ScAlF6 (R-3) / DD-r²SCANH / lowest direct band-to-band transition energy minus band gap in DD-r2SCANH 0.00 eV
BaAgP (P6₃/mmc) / DD-r²SCANH with spin-orbit coupling / lowest direct band-to-band transition energy minus band gap in DD-r2SCANH 0.47 eV